Simulation summary

compound, space group, system, theory, remark, result
Si₂N₂O glass, -, "reaction Si-N + HF → Si-F + H-N of one molecule with one Si-N bond, for one 1.76 Å Si–N linkage singled out for a low-lying reaction product, its attacked Si joined to 2 O and 2 N and its outgoing N bridging 3 Si at 116° and 130° to the linkage", r2SCAN+rVV10, this method missed its lab check on reaction energies; a learned potential made the glass; the molecule splits at another bond first; the attacked bond doesn't fully break, "energy of reaction from the separated gas molecule and glass, negative when energetically favored -1.53 eV"
α-Al2O3, R-3c, "interstitial O next to interstitial O, charge -1, spin 1/2, about C1 symmetry, nucleus: O with 3 Al at 1.85 to 1.91 Å and 1 O at 1.90 Å, part of the defect and with the most spin", HSE, this charge is never the stable one, principal component of A(¹⁷O) with the smallest absolute value 40.7 MHz; oxygen-17 hyperfine interaction tensor eigenvalue with the middle absolute value 40.7 MHz; ¹⁷O A-tensor eigenvalue of largest magnitude -209 MHz; A_iso^core(¹⁷O) 70.6 MHz